Computed values

Calculations on N on O's site next to N on O's site in rutile GeO2 (P42/mnm) (charge -1, C1 symmetry, local vibrational mode: the highest of 2) with DFT (r2SCAN) (remark: its lab check passed, but had no case like this) yield a harmonic wavenumber shift Δν for double ¹⁵N-for-¹⁴N substitution of the defect's two nitrogen atoms of -25.6 cm⁻¹ and a ¹⁶O → ¹⁸O isotope shift of the harmonic frequency for a nearby O atom of -4.5 cm⁻¹. Calculations on the pre-reactive complex for gas-phase ligand exchange between RuO(CH3)2F2 and Al(CH3)3 to form RuO(CH3)3F and Al(CH3)2F (S = 0) with ωB97X-D3(BJ) yield an entropy relative to the separated reactants at 298 K and 1 bar of -172.9 J/(mol K) and a sum of Hirshfeld charges on the atoms of the first reactant of 0.30 e. Calculations on held-flat layered hexagonal AlN with P on the anion site at 8.33% occupancy (Al48P4N44 supercell, zero stress) with DFT-PBEsol (remark: not checked against measurements) yield an energy referenced to the wurtzite polymorph of 316.6 meV per formula unit. With DFT-PBEsol, we obtain for the band of the skeletal bend at Mo bonded to three N and O (mixed with the skeletal bend at N bonded to two C and Mo; 2 modes per cell) at the reacting site before the step O-Mo(NMe2)3* → O-MoH(NMe2)2* + MeN=CH2 (earlier: Mo(NMe2)4 binds at O-H and loses NMe2 as HNMe2) on SiO2(101) (α-cristobalite, 4.9 single silanols/nm²) (1.6 nm² supercell) (remark: not checked against measurements; less sure, as it couples to atoms that were held) an IIR per cell (E ⊥ surface) of 6.3 km/mol. With DFT (r2SCAN), we obtain for an O atom (bonded to 2 In, 1 Ga and 1 Zn; 3.50 Å from the defect) at an O vacancy with one H 2.7 Å away (charge -1; as H on metal; the missing O was bonded to 1 In, 1 Ga and 1 Zn; the metals nearest to the vacant site are Zn at 1.8 Å, In at 1.8 Å, In at 2.8 Å, In at 2.9 Å and Ga at 3.1 Å) in a-InGaZnO (In:Ga:Zn = 4:2:3) (remark: not checked against measurements; a learned potential made the glass; metals trap two of the electrons, and in HSE06 such forms are almost never as stable as charge +1; without the cell's charged background, about 0.2 eV higher per unit of positive charge; with the core hole its sign may differ) an O 1s XPS binding energy shift (initial-state approximation) referenced to the mean of all O sites in the defect-free film of -0.14 eV and an initial-state O 1s core-level binding energy shift relative to the same atom in the defect-free structure of -0.06 eV. Calculations on the etch step (*N)2ZrF2 + HF(g) → (*N)ZrF3 + *NH (HF breaking the Zr-N back bond; once the site has reacted with 1 HF; Zr in place of the reacting Si atom; the site also has a dative bond to *NH; the site also has a dative bond to *NH2) on β-Si3N4(0001) slab capped with 6.0 NH2/nm² and 6.0 NH/nm² (1.50 nm² supercell) with r2SCAN+rVV10 (remark: this method missed its lab check on barriers; a higher saddle may lie on the way; the saddle covers only a later part of the step; the saddle covers only part of the step; the saddle may be that of another motion) yield an energy barrier for the reverse reaction of 0.79 eV. With DFT (r2SCAN), we obtain for an O atom (bonded to 3 In; 2.63 Å from the defect) at interstitial H (charge -1; as H on metal; nearest metals In at 1.9 Å, In at 2.0 Å, In at 2.7 Å, In at 2.9 Å and In at 3.5 Å) in a-InGaZnO (In:Ga:Zn = 4:1:1) (remark: not checked against measurements; a learned potential made the glass; usually not the lowest form at this charge; without the cell's charged background, about 0.2 eV higher per unit of positive charge; with the core hole its sign may differ) an O 1s XPS binding energy shift (initial-state approximation) referenced to the mean of all O sites in the defect-free film of -0.31 eV and an initial-state O 1s core-level binding energy shift relative to the same atom in the defect-free structure of 0.04 eV. Calculations on the reaction AlCH3(g) + H* → AlH(CH3)* (insertion in a surface bond) at a surface N atom on H-covered AlN(000-1) (three in four outer atoms covered by H, A = 1.00 nm²) with HSE06-D3(BJ)//r2SCAN+rVV10 (remark: not checked against measurements) yield a ΔE_ads of the pre-reaction complex (negative when bound) of -1.76 eV and a final-state energy referenced to the separated reactants of -3.01 eV. Calculations on WO2F2* dissociation into WO2F* and F* on the Si-terminated (112) surface of tetragonal WSi2 with 4.8 preadsorbed O atoms per nm² (1.24 nm² surface supercell) with rev-vdW-DF2 (remark: this method missed its lab check on clean surfaces' barriers; the surface itself rearranges; the barrier may be too high, as the path starts above the reactants' lowest state; the saddle has no imaginary mode on a rigid slab) yield an activation barrier relative to the adsorbed reactant of 0.42 eV and an activation energy of the reverse reaction from the separately adsorbed products of 0.92 eV. Calculations on substitutional N on the C site complexed with a missing C atom (N_C–v_C) in 4H-silicon carbide (P63mc) (C h site and C k site, spin polarization 0 μB at q=+1, 1 μB at q=0, metastable atomic arrangement at q=+1) with DD-r2SCAN yield a trap level Et − Ev (0/+) of 1.75 eV and a trap depth Ec − Et (0/+) of 1.75 eV. With HSE06 on r2SCAN geometries, we obtain for a Ga atom (neighbours O at 1.80, 1.82 and 1.83 Å; nearest metal Ga at 2.59 Å; 1.74 Å from the defect) at an O vacancy holding one H (charge 0; as H on metal; the missing O was bonded to 3 Ga; nearest metals Ga at 1.7 Å, Ga at 1.9 Å, Ga at 2.2 Å, Ga at 3.0 Å and Zn at 3.4 Å) in amorphous InGaZnO4 generated with a cooling rate of 3 K/ps (remark: a learned potential made the glass; this form is never the stable one in HSE06) a local s spin magnetization inside the PAW sphere of 0.033 electrons, a np↑ − np↓ within the atomic PAW sphere of 0.071 electrons and an on-site d spin population (PAW sphere) of 0.021 electrons. With r2SCAN+rVV10, we obtain for hydroxylated monoclinic HfO2(001) (7.6 bridging OH per nm²) with adsorbed Si2Cl6 (adsorbed as the whole molecule, 0.95 per square nanometre) (remark: partly dissociated, with a bond stretched by over 18%) a shortest adsorbate–surface Cl–Hf distance of 2.75 Å, a shortest adsorbate–surface Si–O distance of 1.65 Å, a length of the shortest O-H···Cl H-bond, measured from the surface H atom to the acceptor of 2.29 Å, a largest change in Si–Cl bond distance upon adsorption of 0.417 Å and a maximum change in Si–Si bond length upon adsorption of 0.032 Å. With RPBE on r2SCAN+rVV10 geometries, we obtain for Hf/GaSe monolayer with one upper-face Se monovacancy (one Hf atom, no substrate) (remark: not checked against measurements; the highest hop lies on one face, not in the crossing; assumes that the spin changes freely; leaving the opening costs more; a lower state that displaces an atom of the sheet isn't counted) a through-sheet diffusion barrier from the deepest site of 2.17 eV. Calculations on a Ga atom (with a share of the trapped electrons; neighbours O at 1.97, 2.00, 2.08 and 2.10 Å; nearest metal Ga at 2.52 Å; 1.55 Å from the defect) at an O vacancy with one H 2.2 Å away (charge -1; as H on metal; the missing O was bonded to 3 Ga; the metals nearest to the vacant site are Ga at 1.5 Å, Ga at 1.6 Å, Ga at 2.2 Å, In at 3.2 Å and Ga at 3.4 Å) in amorphous In-Ga-O with In:Ga = 1:5 with DFT (r2SCAN) (remark: a learned potential made the glass; metals trap two of the electrons, and in HSE06 such forms are almost never as stable as charge +1) yield an increase in s-electron count within the atomic sphere relative to the same atom without the defect of 0.11. With r2SCAN on r2SCAN+rVV10 geometries, we obtain for a C atom (in C4F5; bonded to F and 2 C, and to Ga of the surface) of reacted hexafluorobutadiene (split into F (on Ga) and C4F5 (on Ga and O)) on pristine (010) facet of β-phase Ga2O3 (adsorbate coverage of 0.73 per nm²) (remark: the surface is metastable, as it has a lower form; other products may be lower) a Bader atomic charge q(C) in the electronic ground state of 0.40 e, a q_Bader(C) with the core hole (hole charge included) of -0.35 e and an increase in the adsorbate's Bader electron population with the core hole (an overestimate of the charge transfer) of 0.55. Calculations on a surface O atom (bonded to H and 2 Ti; 0.9 Å below the adsorbate-free surface's top heavy atom) beside reacted MeSO3H (split into CH3O3S (on Ti) and H (on O)) on hydroxylated anatase TiO2 (001) facet with 4.7 singly coordinated OH groups per nm² (adsorbate coverage of 0.78 per nm²) with r2SCAN+rVV10 (remark: the real surface's full reconstruction is left out; other products may be lower) yield a bond distance R(O–H) of 0.97 Å, a smallest bonded O–Ti distance of 1.95 Å and a largest bond length d(O–Ti) of 2.49 Å.